Ti3Si(101) surface [P42/n] was studied in DFT-r2SCAN, where its γ_surf equals 2.05 J/m2. Cu7Ho3Si4(112) surface [C2/m] was studied in DFT-r2SCAN (remark: on (112), next to Cu and Ho), where its E_a(H2(g) dissociative adsorption, r2SCAN) equals 0.01 eV, its kinetic barrier to dissociation of surface-bound H2 with the r2SCAN meta-GGA equals 0.21 eV, its r2SCAN transition-state energy for H2 dissociation equals 0.01 eV and its dissociative chemisorption energy of H2 with fragments on neighbouring sites at the r²SCAN level equals -0.97 eV. Interstitial Si (Si_i) in Co6FeMn [Amm2] was studied in DFT-r2SCAN, where its volume change on inserting one Si atom equals 17.6 Å³ and its change in the cell's net magnetic moment due to a single silicon interstitial equals -1.5 μ_B. Within DFT-r2SCAN, Ni15CuSi24 [P3m1] is found to have a shear modulus of 73 GPa and a Young's modulus (Y) of 191 GPa. InBa3N(310) surface [C2/m] was studied in DFT-r2SCAN, where its work function Φ equals 2.64 eV. ThBaTe4 [C2/m] was studied in r2SCAN+rVV10, where its B_0 equals 41 GPa. ZnCu2SiTe4 [I-4] was studied in DFT-HSE06, where its calculated electronic band gap equals 1.27 eV. In experiments on ZnCu2SiTe4 (tetragonal, I-42m), the band gap is 1.47 eV. Within DFT-r2SCAN, Cu2La3(11-20) surface [R-3] is found to have a work function Φ of 2.71 eV. RhNdGe [Pnma] was studied in DFT-r2SCAN, where its density ρ equals 8.89 g/cm³, its decomposition energy (negative if stable) equals 7 meV atom⁻¹ and its total density of states (TDOS) at E_F equals 0.60 per eV per atom. Within DFT-r2SCAN, PtFe5 [Cmmm] is found to have an elongation ratio of the Wulff shape of 1.01, a particle flatness (Wulff model) of 1.01, a weighted surface energy of the Wulff shape of 2.414 J/m2, a formation energy at a particle size of 5 nm of 0.073 eV/atom and a sphericity Ψ of the equilibrium particle shape of 0.97. Within r2SCAN0, MnY7Lu8O24 [C2/m] is found to have a density ρ of 7.16 g/cm³ and a decomposition energy (negative if stable) of 133 meV atom⁻¹. Within r2SCAN+rVV10, harmonic, HgAg2GeTeSe3 [Cm] is found to have a r2SCAN-calculated lowest optical vibrational frequency at Γ (minus sign for imaginary modes) of 2 cm^-1, a highest Γ-point phonon frequency without LO-TO splitting (r2SCAN) of 271 cm^-1, a minimum r2SCAN phonon frequency at cell-doubling zone-boundary points (negative if imaginary) of 2 cm^-1, a r2SCAN most negative phonon frequency (0 if no imaginary modes) of 0 cm^-1, a maximum phonon energy ħω_max (r²SCAN) of 276 cm^-1 and a mean phonon wavenumber at the r²SCAN level of 117 cm^-1. Within r2SCAN+rVV10, against HSE06's band edges, interstitial H (H_i) in BiCaS2F [P4/nmm] is found to have a formation energy of interstitial H⁺ with the Fermi level at the valence band maximum of 0.11 eV. Within DFT-HSE06, Sc2O3 [R-3c] is found to have a calculated electronic band gap of 6.04 eV. Experimentally, Sc2O3 (Ia-3) has a band gap of 6.0 eV (approximate). MgB4 [Pnma] was studied in a learned potential, on slabs that it relaxed and DFT didn't, where its Wulff-averaged surface energy from slabs optimized by a machine learning interatomic potential without DFT relaxation equals 2.34 J/m2, its area fraction of the dominant facet family in the Wulff shape (MLIP-relaxed slabs, no DFT relaxation) equals 25 %, its Wulff shape flatness (MLIP-relaxed slabs, no DFT relaxation) equals 1.19, its elongation of the Wulff polyhedron based on surface slabs relaxed by a machine-learned force field instead of DFT equals 1.07 and its equilibrium morphology sphericity (slabs optimised by ML potential, not by DFT) equals 0.96. W2Ta2O11 [R-3m] was studied in r2SCAN+rVV10, where its self-trapped hole level depth equals 1.69 eV, its hole self-trapping energy equals 0.64 eV and its depth of the self-trapped hole level on O equals 1.69 eV.